- orthorhombic CaO3V [Pnma, #62]: HSEsol volume 10.2 Å³/atom
- As4W [C2/c, #15]: SevenNet-0 (machine-learned potential) (remark: doubtful: it relaxed to a cell whose proportions differ from the given one's by over 8%) shear modulus (Hill average) 12.65 GPa, Young's modulus (Hill average) 36.30 GPa, Poisson's ratio (Hill average) 0.435, longitudinal speed of sound in a polycrystal 3.696 km/s, transverse speed of sound in a polycrystal 1.254 km/s, elastic Debye temperature 156.6 K
- B2 GaRu, +0.75% (001) biaxial strain: optB88-vdW (remark: without LO-TO splitting) top optical phonon 211 cm-1
- ordered Ga0.5Al0.5P0.5As0.5 [Pmm2, #25]: DFT (LDA) volume 21.1 Å³/atom
- FeGe2Sc2Sn4 [I4/mmm, #139]: vdW-DF2 (remark: doubtful: it includes the strain energy of another functional's geometry) energy of formation 0.20 eV/atom
- CaCo2O3 [Cmmm, #65]: hybrid DFT (HSE06) (remark: doubtful: the run may have ended in a false, metastable or unconverged electronic or spin state) theoretical band gap 0.00 eV
- F7PbSb [P-1, #2], at 1 GPa: DD-RSH-CAM+SOC theoretical band gap 7.71 eV
- HgMg3N2O [P4/mmm, #123]: hybrid DFT (HSE06) theoretical smallest direct gap 0.315 eV, shear modulus (Hill average) 67.55 GPa, Young's modulus (Hill average) 172.4 GPa, elastic constant C11 272.4 GPa, elastic constant C12 15.04 GPa, elastic constant C13 65.95 GPa
- RhNi4 [I4/mmm]: r2SCAN+rVV10 volume 11.2 Å³/atom
- MgSiSbAs [I212121]: DFT-PBEsol volume 26.4 Å³/atom
- F6GaInNi [P312, #149]: DFT (r2SCAN) volume 15.7 Å³/atom
- Br2La2Si [P-3m1, #164]: DFT (LDA) theoretical band gap 0.20 eV